We ran DD-PBE0 on HSE06 geometries on the Lu_Hf–C_O complex in baddeleyite-type HfO₂ (charge 0, spin 1/2, on the O site with 3 Hf at a mean 2.08 Å, about C1 symmetry, nucleus: Hf with 7 O at 2.04 to 2.24 Å, 3.14 Å from the atom with the most spin) (remark: the isotropic part lacks core polarization) and found that its isotropic component of the ¹⁷⁷Hf hyperfine tensor is 24.6 MHz and its axial part (A∥ − A_iso)/2 of the ¹⁷⁷Hf hyperfine tensor is 1.70 MHz.

We ran HSE06 on Y_Hf in ordered Hf₀.₅Zr₀.₅O₂ [#7] (polar orthorhombic phase, Hf and Zr in alternate (001) planes, charge +1, spin 1, about C1 symmetry, nucleus: Hf with 7 O at 2.01 to 2.20 Å, 2.2 Å from the atom with the most spin) (remark: a lower, rearranged state exists; the defect's images may have set the spin's place; the isotropic part lacks core polarization) and found that its isotropic component of the ¹⁷⁷Hf hyperfine tensor is -14.5 MHz and its axial part (A∥ − A_iso)/2 of the ¹⁷⁷Hf hyperfine tensor is -0.39 MHz.